We ran rev-vdW-DF2 on (C2F4)5(C2IF3) in P1 and found that its atomic volume is 14.8 Å3/atom. We ran a learned potential, on a structure that the potential relaxed and DFT didn't on Ba2 O6 Y3 in C2/m and found that its mean atomic volume of the structure optimised with a machine-learned potential and not with DFT is 17.49 Å3/atom, its energy of formation ΔEf from a machine-learned interatomic potential at the geometry optimized with that potential rather than DFT is -3.390 eV per atom and its MLIP energy above competing phases (MLIP-relaxed structure, no DFT relaxation) is 150 meV atom⁻¹. We ran DFT (r2SCAN) on Li in dilute solid solution in D019 La3Al and found that its E_sol(Li_Al) is 0.47 eV, its enthalpy of solution of Li substituting for Al at the solubility limit is 0.47 eV and its misfit volume of substitutional lithium on the aluminum sublattice is 4.6 Å^3. We ran DFT (r2SCAN) on RuSi2O6 in P42/mnm and found that its shear modulus is 180 GPa and its E-modulus is 449 GPa. We ran DFT (PBEsol) on Na3 S16 Sc8 Zr3 in R3m and found that its crystal density is 3.45 g/cm3, its signed distance to the hull of all other phases (positive above) is 31 meV atom⁻¹ and its density of states at the Fermi level is 0.27 per eV per atom. We ran DFT (r2SCAN) on a (211)-oriented surface of Mg2 O4 Pd1 in Imma and found that its E_surf is 1.61 J/m². We ran DFT (r2SCAN) on Be1 O2 Zn1 in Ia-3d and found that its net spin moment is 0.00 Bohr magnetons per atom. We ran DFT (r2SCAN) on the (103) surface of MgIr2PtGe2 in Pnma (remark: perhaps lowered by a distortion) and found that its E_surf is 1.33 J/m².